Calculated properties

DFT-LDA gives the (11-20) surface of IrCu3Al6 (P3m1) (6.2 Å film) (remark: doubtful) an electronic DOS in a window of about ±0.2 eV centered on the Fermi energy of 0.318 states/eV per atom. DFT (r2SCAN) gives a ZrPd2Al5(100) slab (I4/mmm) (8.2 Å thin film) an electronic DOS in a window of about ±0.2 eV centered on the Fermi energy of 0.403 states/eV per atom. HISS gives the (10-10) surface of Zr2NiZn3 (P63/mmc) (8.8 Å film) an electronic DOS in a window of about ±0.2 eV centered on the Fermi energy of 0.493 states/eV per atom, a DOS spin polarization near E_F of -1.43 % and a maximum site-projected spin moment of 0.896 μ_B. DFT (PBEsol) gives the (11-20) surface of B2NP (R3m) (4.4 Å film) an electronic DOS in a window of about ±0.2 eV centered on the Fermi energy of 0.117 states/eV per atom. DFT (PBEsol) gives an Ag5Al6(001) slab (C2/m) (13.3 Å thin film) (remark: doubtful) an electronic DOS in a window of about ±0.2 eV centered on the Fermi energy of 0.379 states/eV per atom. hybrid DFT (HSE06) predicts that the (001) surface of AgZn4 (I4/mmm) (9.6 Å film) (remark: doubtful) has an electronic DOS in a window of about ±0.2 eV centered on the Fermi energy of 0.321 states/eV per atom. DFT (PBEsol) gives Ta3NbN4 (Imm2) an electronic DOS in a window of about ±0.2 eV centered on the Fermi energy of 0.049 states/eV per atom. v2-sregTM predicts that Co2Sb3 (R-3c) has an electronic DOS in a window of about ±0.2 eV centered on the Fermi energy of 0.804 states/eV per atom. r2SCAN+SOC predicts that an IrAu8(110) slab (I4/mmm) (12.2 Å thin film) has an electronic DOS in a window of about ±0.2 eV centered on the Fermi energy of 0.541 states/eV per atom. SG4 gives an Y3NiSn5(10-10) slab (P-62m) (13.3 Å thin film) an electronic DOS in a window of about ±0.2 eV centered on the Fermi energy of 0.535 states/eV per atom. DFT (PBEsol) predicts that BaCoF6 (R-3m) has an electronic DOS in a window of about ±0.2 eV centered on the Fermi energy of 0.852 states/eV per atom, a DOS spin polarization near E_F of -99.98 % and a maximum site-projected spin moment of 0.744 μ_B. optB88-vdW predicts that a Sr2YS3(11-20) slab (P-3m1) (8.1 Å thin film) has an electronic DOS in a window of about ±0.2 eV centered on the Fermi energy of 0.439 states/eV per atom. rev-vdW-DF2 predicts that a Zr2AuGe2(100) slab (P4/mbm) (10.2 Å thin film) has an electronic DOS in a window of about ±0.2 eV centered on the Fermi energy of 0.706 states/eV per atom. TASK gives a TaIrSi(001) slab (Pnma) (14.5 Å thin film) an electronic DOS in a window of about ±0.2 eV centered on the Fermi energy of 0.512 states/eV per atom. r2SCAN+SOC predicts that the (001) surface of HfZr2Ti2N5 (Immm) (15.6 Å film) (remark: doubtful) has an electronic DOS in a window of about ±0.2 eV centered on the Fermi energy of 0.440 states/eV per atom. DFT (PBEsol) gives the (100) surface of TaV5C4 (C2/m) (18.4 Å film) an electronic DOS in a window of about ±0.2 eV centered on the Fermi energy of 0.746 states/eV per atom.